Calculated properties

## gaseous CHBr2, name: dibromomethyl radical
binary-encounter-Bethe (BEB) theory on Hartree-Fock orbitals with an ωB97M-V threshold results
remark: not checked against measurements
⟨σ$_{ion}$ v⟩ for Maxwellian electrons at kT_e = 2 eV: 3.7e-16 m³/s
⟨σ$_{ion}$ v⟩ for Maxwellian electrons at kT_e = 3 eV: 2.7e-15 m³/s
⟨σ$_{ion}$ v⟩ for Maxwellian electrons at kT_e = 5 eV: 1.6e-14 m³/s
⟨σ$_{ion}$ v⟩ for Maxwellian electrons at kT_e = 10 eV: 7.8e-14 m³/s

## gaseous CClBrI2, name: bromochlorodiiodomethane
ωB97X-D3(BJ) results
ZPE: 0.206 eV
min. harmonic vib. freq.: 108 cm-1
harmonic wavenumber of the highest-frequency mode: 792 cm-1

## amorphous oxide of In and Zn in the atomic ratio 1:1, O atom (bonded to 3 In and 1 Zn; 2.91 Å from the defect) at an O vacancy (charge 0; the missing O was bonded to 2 In and 1 Zn; nearest metals In at 1.7 Å, Zn at 2.0 Å, In at 2.2 Å, In at 3.1 Å and Zn at 3.8 Å)
r2SCAN meta-GGA results
remark: not checked against measurements; a learned potential made the glass; with the core hole its sign may differ
initial-state oxygen 1s core-electron binding energy minus its mean value in the film without defects: 0.10 eV
defect-induced initial-state shift in the O 1s binding energy of the same atom: 0.16 eV

## gas-phase reaction RuF → Ru + F
a collision-limit estimate on CCSD(T)//PBE0-D3(BJ) results
remark: not checked against measurements; spin-orbit coupling is treated only roughly
maximum possible log10 k∞ at 200 °C, k∞ in s⁻¹: -28.1
maximum possible log10 k∞ at 300 °C, k∞ in s⁻¹: -20.5
maximum possible log10 k∞ at 400 °C, k∞ in s⁻¹: -15.2

## Ag$_3$Pt in Pm$\bar{3}$m, (111)-oriented single crystal, current in the (111) plane at 90° to [10$\bar{1}$], completely diffuse boundary scattering at the surfaces
r²SCAN + a Boltzmann size-effect model results
remark: not checked against measurements; its bulk resistivity comes from a calculation that missed its lab check
resistivity of a 5 nm wide square wire at 295 K: 24.0 uOhm cm
resistivity of a 10 nm wide square wire at 295 K: 13.4 uOhm cm
resistivity of a 20 nm wide square wire at 295 K: 7.99 uOhm cm

## gas-phase dissociation PhCF3⁺ → C7H4F3 (SMILES FC(F)(F)c1[c]cccc1) + H⁺, parent molecule: trifluoromethylbenzene
ωB97M-V//ωB97X-D3(BJ) results
remark: not checked against measurements
0 K dissociation energy: 8.82 eV

## non-crystalline InGaZnO$_4$, O atom (bonded to 2 In, 1 Ga and 1 Zn; 3.39 Å from the defect) (the higher in shift of 2 such) at an O vacancy (charge 0; the missing O was bonded to 1 In, 1 Ga and 2 Zn; nearest metals In at 1.7 Å, Zn at 1.9 Å, Zn at 2.1 Å, Ga at 2.6 Å and In at 3.3 Å)
r2SCAN meta-GGA results
remark: not checked against measurements; a learned potential made the glass; with the core hole its sign may differ
initial-state oxygen 1s core-electron binding energy minus its mean value in the film without defects: 0.20 eV
defect-induced initial-state shift in the O 1s binding energy of the same atom: 0.04 eV

## the gas-phase protolysis Si(CH3)3(N(CH3)2) + CH3OH → Si(CH3)2(N(CH3)2)(OCH3) + CH4
PBE0-D3(BJ)//ωB97X-D3(BJ) results
remark: the same calculation in ωB97M-V missed its lab check on activation energies
enthalpy barrier at 298 K with respect to the free reactants on the singlet potential energy surface: 169.6 kJ mol⁻¹

## gaseous TiH(OEt)3
PBE0-D3(BJ) results
electric dipole moment: 3.08 D
highest occupied molecular orbital eigenvalue, ε$_{HOMO}$: -7.66 eV
theoretical E$_{gap}$ (HOMO-LUMO): 7.00 eV
zero-point vibrational correction: 571.1 kJ mol⁻¹
molar entropy under standard conditions of pressure, 298 K: 521 J/(mol K)
harmonic wavenumber of the most intense infrared absorption: 1187 cm-1

## aqueous ligand exchange [Ni(H$_2$O)$_6$]²⁺ + F⁻ → [NiF(H$_2$O)$_5$]⁺ + H$_2$O
PBE0-D3(BJ)/SMD//B3LYP-D4 with 12 explicit outer waters results
remark: the same calculation in ωB97M-V/SMD missed its lab check; the method's mean absolute error on like measurements is 2.2 log units
decadic logarithm of the complexation constant at 25 °C: 3.5

## near-interfacial H_i defect in an a-HfO$_2$/a-In$_3$GaZn$_2$O$_8$ stack, 3.0 Å from interface 1 in a-In$_3$GaZn$_2$O$_8$, bonded to 1 O for q = +1 and to 1 Hf + 1 Zn for q = -1, E$_F$ at the VBM of a-In$_3$GaZn$_2$O$_8$, relative to H$_2$ molecules
HISS results
remark: one site in one model; not checked against measurements
defect formation energy in charge state +1: -3.51 eV
defect formation energy in charge state 0: 2.39 eV

## amorphous Ga-Zn oxide (Ga:Zn = 1:2), Zn atom (bonded to 4 O; 3.60 Å from the defect) at interstitial H (charge -1; as a hydroxyl; nearest metals Zn at 2.5 Å, Zn at 2.7 Å, Zn at 2.8 Å, Ga at 2.9 Å and Ga at 3.0 Å)
r2SCAN meta-GGA results
remark: such values missed their lab check; a learned potential made the glass; it may ionize in a larger cell; metals trap two of the electrons, and in HSE06 such forms are almost never as stable as charge +1
⁶⁷Zn quadrupolar coupling constant C_Q: 23.6 MHz
η$_Q$: 0.49

## a-In–Ga–Zn–O with cation ratio In:Ga:Zn = 1:2:1, O vacancy (charge +1; the missing O was bonded to 1 In and 2 Ga; nearest metals Ga at 1.7 Å, In at 1.8 Å, Ga at 2.8 Å, Zn at 3.3 Å and Ga at 3.4 Å)
LAK on r²SCAN geometries results
remark: not checked against measurements; a learned potential made the glass; this form is never the stable one in HSE06
rms width of the whole ESR spectrum from In, Ga and H hyperfine coupling: 225.8 mT
overall ESR hyperfine broadening from In, Ga and H nuclei (standard deviation σ, single dominant nucleus excluded): 47.9 mT
spin-density participation ratio normalised to a cell of about 170 atoms: 0.049

## the aqueous equilibrium [In(H2O)6]³⁺ + NO3⁻ ⇌ [In(NO3)(H2O)5]²⁺ + H2O, ligand, in any protonation state: nitrate
ωB97M-V/SMD//B3LYP-D4 with 12 explicit outer waters plus a DLPNO-CCSD(T) correction found without them results
remark: the same calculation in ωB97M-V/SMD missed its lab check; the method's mean absolute error on like measurements is 2.3 log units
decadic logarithm of the complexation constant at 25 °C: 0.4

## R-type MoSe$_2$ homobilayer with AbA AbA stacking, under 8 GPa of vertical compressive stress, atomic planes lettered upward, capitals mark anions
rev-vdW-DF2 results
remark: not checked against measurements; sensitive to the choice of valence shells
generalised stacking-fault enthalpy measured from the AbA BcB registry: 357.45 meV per unit cell
spacing of the atomic planes bounding the van der Waals gap: 3.239 angstrom

## HfF$_4$ in the amorphous phase, reaction Hf(PMe3)2* + 4 F* → Hf vacancy + HfF4(PMe3)2(g) at a top Hf atom (originally bonded to 6 F), lateral cell area of 1.39 nm²
r²SCAN+rVV10 results
remark: not checked against measurements; a state may be metastable; one site of one small amorphous model
etch product desorption energy: 3.37 eV

## neutral N atom interacting with a neutral Tc atom in vacuum, lowest-energy electronic solution found, interaction potential in units of the bare nucleus–nucleus Coulomb energy
scalar-relativistic r²SCAN results
remark: not checked against measurements
φ(r = 0.45 Å): 0.0864
φ(r = 0.5 Å): 0.0713
φ(r = 0.6 Å): 0.0484

## initially bare Pt(111), after adsorbing 22.5 O per nm², 0.80 nm² cell
r²SCAN+rVV10 results
remark: a rebuilt layer, which a real surface needn't reach; r2SCAN+rVV10's magnetism here may be an artefact
pre-modification mean Bader charge, lifted surface Pt bonded to 6 added O: -0.05 e
mean q$_{Bader}$(Pt) after modification, lifted surface Pt bonded to 6 added O atoms: 1.57 e
initial (pre-modification) average length of the surviving Pt–Pt back bonds of a lifted surface Pt that gains 6 O from the added atoms: 2.776 angstrom
post-modification mean bond distance of intact back bonds to Pt for lifted surface Pt coordinated by 6 added O: 3.185 angstrom

## NO adsorbed on Si(100)-(2×1) with one OH and one H per dimer, all OH on the same side of the row, associative (non-dissociative) adsorption at 0.85 nm⁻²
r²SCAN+rVV10 results
remark: at best metastable, as a reacted form is lower in r2SCAN+rVV10
deformation energy of the surface: 0.04 eV
adsorbate distortion energy: 0.00 eV
adsorbate-surface interaction energy E$_{int}$ at the adsorbed geometry: -0.28 eV
ΔE$_c$,nl on adsorption (nonlocal dispersion term): -0.11 eV
change in vibrational zero-point energy (ZPE) due to adsorption: 0.03 eV
top harmonic vibrational wavenumber of the adsorbate: 1946 cm-1

## Al$_2$Pt in Fm$\bar{3}$m, off-center N on the Pt site
r²SCAN + defect scattering theory results
remark: not checked against measurements
residual resistivity per atomic percent in the dilute limit: 14.0 μΩ cm per at.%

## gas-phase reaction GeCl4(PMe3) → GeCl4 + PMe3
r²SCAN-D4//PBE0-D3(BJ) results
remark: not checked against measurements
bond strength as the dissociation enthalpy at T = 298 K: 44.2 kJ mol⁻¹

## MoH$_2$ on Si-terminated Mo$_3$Si(110)
r²SCAN+rVV10//rev-vdW-DF2 results
remark: the same calculation in rev-vdW-DF2 missed its lab check
reaction energy for formation from Mo(s) and H$_2$(g): 0.49 eV

## SiCl(CH$_3$)$_3$ + Zn(C$_2$H$_5$)$_2$ → SiCl(CH$_2$CH$_3$)(CH$_3$)$_2$ + Zn(C$_2$H$_5$)(CH$_3$) (gas-phase ligand exchange)
PBE0-D3(BJ)//ωB97X-D3(BJ) results
remark: not checked against measurements
H(products) − H(reactants) at 298 K: -10.2 kJ mol⁻¹

## hydrogen-terminated GaN(0001) surface, reaction GaCH3(g) + H* → GaH(CH3)* (insertion in a surface bond) at a surface Ga atom, 75% H coverage of the top-layer atoms, lateral cell area 1.05 nm²
transition-state theory on HSE06-D3(BJ)//r²SCAN+rVV10 results
remark: not checked against measurements
lg(k/s⁻¹), adsorbed state → TS, at 700 °C: 4.9
lg(k/s⁻¹), adsorbed state → TS, at 900 °C: 6.3
lg(k/s⁻¹), adsorbed state → TS, at 1100 °C: 7.3

## a free-standing (111) film of 3 cation layers cut from monoclinic (P21/c) ZrO2, with 4 H2O taken up on each face per 49 Å² cell
r²SCAN+rVV10 results
remark: the same calculation in HSE06 missed its lab check; sensitive to the arrangement of H; the k-mesh can miss a band edge
ionisation energy I from bulk E$_v$ (mean of top and bottom faces): 6.37 eV

## quartz (SiO$_2$) in P3$_2$21, substitutional Au on the Si site (AuSi), μ$_{tot}$(q = +1) = 2 μB, μ$_{tot}$(q = 0) = 1 μB
HSE06 hybrid DFT results
remark: such energies were too low in their lab check
classical (Franck-Condon) emission energy for radiative electron capture at charge +1: 6.13 eV
vertical optical transition energy for hole ionization at q = +1: 1.69 eV

## a-HfO$_2$ (6.7 OH/nm²), HfCl4 adsorbed on a full inhibitor layer of trimethoxy(phenyl)silane (bound by SiPh(OMe)3 + H* → SiC8H11O2* + CH4O; 2.5 per nm²), lateral cell area: 1.19 nm²
rev-vdW-DF2//r²SCAN+rVV10 results
remark: not checked against measurements; one patch of a glass that a learned potential made
molecular adsorption energy (negative if bound): -0.73 eV

## AlRu in Pm$\bar{3}$m, sheared along [$\bar{1}$$\bar{1}$1] on (123), cell otherwise free to relax
r2SCAN meta-GGA results
remark: this method missed its lab check; in r2SCAN an instability sets in before the peak
theoretical shear strength at the first true-stress peak: 18.2 GPa
theoretical shear strength normalised by the shear modulus: 0.177

## wurtzite ZnO, substitutional Li on the Zn site (LiZn), -1 charge state, 1 × 10²⁰ defects per cm³, excluding phonon scattering by free carriers
HSE06 (partly with r²SCAN force constants) + T-matrix and Boltzmann transport results
remark: the same calculation in r2SCAN missed its lab check on dopants that give free carriers; the longest shear waves are probably too slow
⟨τ$_{ph}$-def⁻¹⟩ at 0.5 THz (mass difference only): 0.0084 ns⁻¹
⟨τ$_{ph}$-def⁻¹⟩ at 1 THz (mass difference only): 0.12 ns⁻¹

## SiClCH₃ on the (111) surface of iridium
optB88-vdW//rev-vdW-DF2 results
remark: the same calculation in rev-vdW-DF2 missed its lab check
E$_{form}$ using CH$_4$, SiH$_4$, HCl and H$_2$ gases as references: -2.76 eV

## β-Si$_3$N$_4$(0001) with NH$_2$ and NH coverages of 6.0 and 6.0 nm⁻², band of the antisymmetric N-H stretch of weakly hydrogen-bonded NH2 bonded to Si (2 modes per cell) at the reacting site after the step N-H* + Hf(MeCp)2Me(OMe) → N-Hf(MeCp)2(OMe)* + CH4, lateral cell size 1.5 nm²
r²SCAN+rVV10 results
remark: not checked against measurements; the product may have lower forms
IR band intensity per simulation cell (electric field along the surface normal): 28 km/mol

## amorphous WO3 with 4.1 OH per nm² (a model of tungsten's native oxide), reaction O-[C5H13O2Si]* + Ru(EtCp)2 → O-Ru(EtCp)* + [C5H13O2Si]EtCp (Ru(EtCp)2 = bis(ethylcyclopentadienyl)ruthenium) at a full inhibitor layer of trimethoxy(propyl)silane (bound by Si(nPr)(OMe)3 + H* → SiC5H13O2* + CH4O; 2.0 per nm²), 1.46 nm² cell
optB88-vdW//r²SCAN+rVV10 results
remark: not checked against measurements; a structure isn't fully relaxed; from a constrained structure, not a true saddle; one patch of a glass that a learned potential made
transition-state level, with the zero of energy at the separated reactants: 4.76 eV
activation energy from the adsorbed state: 5.85 eV